Calculated properties

| compound | symmetry | case | theory | remark | result |
|---|---|---|---|---|---|
| α-quartz SiO2 | P3221 | C on O's site next to interstitial Li, charge 0, spin 1/2, about C1 symmetry, nucleus: Si with 3 O at 1.60 to 1.66 Å and 1 C at 1.86 Å, part of the defect, 1.86 Å from the atom with the most spin | r²SCAN on HSE06 geometries | the isotropic part lacks core polarization | ²⁹Si a_iso 43.9 MHz; ²⁹Si dipolar hyperfine coupling T (A∥ = a_iso + 2T) -1.24 MHz |
| monoclinic HfO2 | P21/c | C on O's site next to Ta on Hf's site, charge +3, on the O site with 3 Hf at 2.04 to 2.14 Å, atom: C with 2 O at 1.52 Å, 1 Ta at 2.03 Å and 2 Hf at 2.37 to 2.80 Å, part of the defect | r²SCAN ΔSCF | such values missed their lab check | C 1s XPS chemical shift vs. interstitial C (q = +4) -5.73 eV; initial-state component of the C 1s XPS chemical shift, referenced to the carbon interstitial in the +4 charge state -4.86 eV; core-hole screening contribution to the C 1s binding-energy shift with respect to the carbon interstitial with charge +4 -0.87 eV |